Computed values

Within rev-vdW-DF2, SiHBr adsorbed on Mo(110) (remark: some starts fell apart, so it may be short-lived) is found to have a shortest bond from adsorbate Si to surface Mo of 2.46 Å, a shortest bond from adsorbate H to surface Mo of 1.84 Å, a Si-H bond length within the adsorbate of 1.71 Å and a Si-Br bond length within the adsorbate of 2.24 Å. adsorbed SiBrI on Si-terminated Mo5Si3(110) was studied in rev-vdW-DF2, where its shortest bond from adsorbate Si to surface Mo equals 2.50 Å, its Br-Si bond length within the adsorbate equals 2.28 Å and its Si-I bond length within the adsorbate equals 2.51 Å.